Calculated properties

[r2SCAN+rVV10] bare Co(0001) slab, reaction Ru(EtCp)(NC4H4) → C11H12NRu* + H* (by C-H scission; Ru(EtCp)(NC4H4) = (ethylcyclopentadienyl)(pyrrolyl)ruthenium), 0.84 nm² of surface per supercell (remark: crowded by its periodic images): q_B(reacting Co, TS) from Bader charge analysis = 0.07 e, q_B(reacting C, TS) from Bader charge analysis = -0.29 e, q_B(reacting H, TS) from Bader charge analysis = -0.08 e
[r2SCAN] InGaZnO4 in the amorphous state, O atom (bonded to 1 In and 2 Ga; 2.40 Å from the defect) at interstitial H (charge -1; as a hydroxyl; nearest metals Ga at 2.5 Å, Ga at 2.5 Å, Ga at 2.8 Å, Ga at 2.9 Å and In at 3.0 Å) (remark: such values missed their lab check; a learned potential made the glass; metals trap two of the electrons, and in HSE06 such forms are almost never as stable as charge +1; includes a lasting rearrangement of the glass): ¹⁷O quadrupole coupling C_Q (eQV_zz/h) = 6.07 MHz, asymmetry parameter η of the electric field gradient tensor = 0.53
[transition-state theory on rev-vdW-DF2//r2SCAN+rVV10] bare Mo(110), reaction [C5H13O2Si]* + Ru(tmm)(CO)3 → [C5H13O2Si]Ru(tmm)(CO)2* + CO (Ru(tmm)(CO)3 = tricarbonyl(trimethylenemethane)ruthenium) at a full inhibitor layer of trimethoxy(propyl)silane (bound by Si(nPr)(OMe)3 → SiC5H13O2* + CH2O* + ½ H2; 2.0 per nm²), 1.54 nm² cell, gas at 10 Pa (remark: not checked against measurements; from a constrained structure, not a true saddle; the final products' energy is unknown; with estimated vibrations): log10 of the net rate per site in s⁻¹ at 150 °C, ignoring competing reactions = -19.6, log10 of the net rate per site in s⁻¹ at 250 °C, ignoring competing reactions = -16.5, log10 of the net rate per site in s⁻¹ at 350 °C, ignoring competing reactions = -14.3
[a collision-limit estimate on PBE0-D3(BJ) with Lindemann falloff] gas-phase reaction Al(CH3CH2CH2CH2)(CH3)2 → Al(CH3)2 + CH3CH2CH2CH2 (remark: not checked against measurements): log10 of the upper-bound first-order rate constant (s⁻¹) at 300 °C under 100 Pa of N2 = -8.5
[B2GP-PLYP-D3(BJ)//ωB97X-D3(BJ)] the gas-phase dissociative electron attachment e⁻ + Ga(SiMe3)Cl2 → GaCl2 + SiMe3⁻ (remark: not checked against measurements): thermochemical onset at 0 K = 2.40 eV
[r2SCAN+rVV10] Mo(NtBu)2(NMe2)2 adsorbed on dried amorphous SiO2, with strained, exposed Si and 1.4 free OH per nm², coverage 0.34 per nm², intact (remark: one small patch, and a learned potential made the glass; the surface is metastable, as it has a lower form): shortest Mo-O bond length between adsorbate and surface = 2.09 angstrom, shortest N-Si bond length between adsorbate and surface = 1.86 angstrom, largest change in molybdenum-nitrogen bond length on adsorption = 0.265 angstrom, largest change in carbon-nitrogen bond length on adsorption = 0.043 angstrom, largest change in carbon-hydrogen bond length on adsorption = -0.012 angstrom
[LAK on r2SCAN+rVV10 geometries] 2H-WSe2 (P63/mmc) substitutionally doped with tantalum to 5.0×10²⁰ cm⁻³ (3.12% of the tungsten sites), bulk layered structure, periodically repeated neutral impurities, r2SCAN+rVV10 lattice of the pure host, spin-orbit coupling not included (remark: the same calculation in HSE06 missed its lab check): optical effective mass along c of the undoped host in the rigid-band approximation at the same hole concentration = 1.08 m_0, optical effective mass perpendicular to the c axis of the undoped host in the rigid-band approximation at the same hole concentration = 0.754 m_0
[r2SCAN+rVV10 with PBEsol's Born charges and ε∞] perovskite polymorph of CaTiO3, (111) film at +2% biaxial strain, space group Pc, pseudocubic axes a ≤ b ≤ c, single domain at 0 K and fixed strain (remark: this method missed its lab check; the cell is polar, so this may be a frozen ferroelectric's response; r2SCAN+rVV10 overestimates undoped CaTiO3's permittivity): average static dielectric constant = 205, static relative permittivity along the film normal = 202, static dielectric constant ε_0 in the a direction = 257, static dielectric constant along b = 257, total (ionic + electronic) dielectric constant in the c direction = 100
[r2SCAN+rVV10] hydroxylated (0001) surface of α-Al2O3 with a bridging OH density of 15.3 nm⁻², reaction O-H* + O-Hf(NEtMe)3* → (O)2Hf(NEtMe)2* + HNEtMe (later ligand exchange; following O-H* + Hf(NEtMe)4 → O-Hf(NEtMe)3* + HNEtMe; the grafted Hf is bonded to one O and two OH of the surface), slab model with a 1.37 nm² lateral cell: ZPE contribution to the activation energy = -0.10 eV, ZPE correction to the reaction energy, with separated products as the final state = 0.03 eV
[CCSD(T)//ωB97X-D3(BJ)] the gas-phase dissociative electron attachment e⁻ + ZrCp(OH) → Zr(OH)⁻ + Cp (remark: not checked against measurements): thermochemical onset at 0 K = 4.10 eV
[harmonic transition-state theory on rev-vdW-DF2] step c-[CH2CH2CH2CH2CH2CH2CH2CH](ad) → c-[CH2CH2CH2CH2CH2CH2CHCH](ad) + H(ad) on the Si-terminated (011) facet of IrSi (b < a < c) (remark: this method missed its lab check on barriers): log10 of the rate constant of the forward reaction in s⁻¹ at 200 °C = 4.4, log10 of the rate constant of the forward reaction in s⁻¹ at 300 °C = 6.0, log10 of the rate constant of the forward reaction in s⁻¹ at 400 °C = 7.1, log10 of the reverse rate coefficient in s⁻¹ per surface site at 300 °C, for unit coverages of the reacting species = 7.3
[vdW-DF2] adsorbed WOCl4 on clean TiN(100), intact molecule, surface coverage 0.86 nm^-2: shortest O-Ti bond length between adsorbate and surface = 2.10 angstrom